{"compound": "bare Si(100), with buckled dimers (p(2×2))", "system": "band of the rock of CH3 bonded to Si (mixed with the antisymmetric Si-C stretch of CH3 bonded to Si; the 3rd highest in wavenumber of 3 such; 2 modes per cell) at the reacting site after the step SiMe3(NMe2) → SiMe3* + NMe2*, 1.2 nm² cell", "method": "r2SCAN+rVV10", "remark": "the product may have lower forms", "harmonic wavenumber of the band's lowest mode [cm-1]": 676, "harmonic wavenumber of the band's highest mode [cm-1]": 698}
{"compound": "amorphous SiO2 with 4.1 OH per nm²", "system": "band of the symmetric C-H stretch of CH3 bonded to N (2 modes per cell) at the reacting site after the step O-H* + O-Hf(C5H5)(NMe2)2* → (O)2Hf(C5H5)(NMe2)* + HNMe2 (earlier: HfCp(NMe2)3 binds at O-H and loses NMe2 as HNMe2), 1.5 nm² cell", "method": "r2SCAN+rVV10", "remark": "such values missed their lab check in r2SCAN+rVV10; one small patch, and a learned potential made the glass; the product may have lower forms", "harmonic wavenumber of the band's lowest mode [cm-1]": 2950, "harmonic wavenumber of the band's highest mode [cm-1]": 2954}